First-principles data

| Compound | Space group | Functional | E_form [eV atom⁻¹] |
|---|---|---|---|
| Sr4N2HBr | R-3m, rhombohedral | RPA@r²SCAN | -1.13 |